Computed values

DFT-r2SCAN predicts that an O vacancy (charge +1; the missing O was bonded to 2 In and 1 Ga; nearest metals Ga at 1.8 Å, In at 2.5 Å, In at 2.6 Å, Ga at 2.9 Å and In at 3.6 Å) in indium gallium oxide (amorphous, 3 In per 1 Ga) (remark: not checked against measurements; a learned potential made the glass; it may ionize in a larger cell; this form is never the stable one in HSE06) has an overall ESR hyperfine broadening from In, Ga and H nuclei (standard deviation σ) of 90.2 mT, a standard deviation of the full EPR spectrum due to In, Ga and H hyperfine splittings excluding the largest-contributing nucleus of 19.9 mT and a spin participation ratio (as a fraction of a cell of about 180 atoms) of 0.032.